First-principles data

Compound; System; Theory; Remark; Result
formation of Ta(NH2)Br2* and HBr* from Ta(NH2)Br3* and H* on the nitrogen-terminated (10-11) facet of ε-TaN; -; optB88-vdW//rev-vdW-DF2; this method puts whole depositions too far uphill; ΔE_rxn (species adsorbed separately) 2.14 eV
amorphous SiO2 surface bearing 4.1 OH groups per nm²; "reaction O-[C3H9Si]* + MoOF4 → O-MoOF3* + [C3H9Si]F at a full inhibitor layer of (dimethylamino)trimethylsilane (bound by SiMe3(NMe2) + H* → SiC3H9* + C2H7N; 2.8 per nm²), lateral cell area: 1.45 nm²"; HSE06-D3(BJ)//r2SCAN+rVV10; "not checked against measurements; one patch of a glass that a learned potential made; the slab has a lower form"; reaction energy before product desorption, relative to the separated reactants -0.85 eV